Computed values

When the Si knock-on in Si<sub>3</sub>N<sub>4</sub> (silicon nitride) (β-Si3N4 structure, bonded to 4 N, 182-atom cell at 0 K, kicked along [-0.11 -0.13 0.24 1], 23° from pointing at a bonded neighbour, on a line that passes 0.7 Å from the N atom 1.6 Å ahead, one trajectory after a recoil of 56.3 eV) is calculated with PBEsol on r2SCAN geometries (remark: not checked against measurements), the energy stored in the relaxed damage is 9.47 eV.